DFT results

crystal & symmetry & case & theory & remark & ordinary RH (B ∥ a, B → 0, 295 K) [×10⁻¹⁰ m³/C] & ordinary Hall resistivity per unit field ρH/B at 295 K for weak B along c (negative for electron-like conduction) [×10⁻¹⁰ m³/C] & orientationally averaged weak-field ordinary Hall coefficient at 295 K [×10⁻¹⁰ m³/C] \\
\hline
tetragonal LiGe & I41/a & r2SCAN-relaxed structure & LAK + Boltzmann transport with a constant mean free path & the same calculation in r2SCAN missed its lab check; its Fermi surface is small, so slight doping could change this greatly; a component's sign depends on the scattering that is assumed & -132 & -179 & -148 \\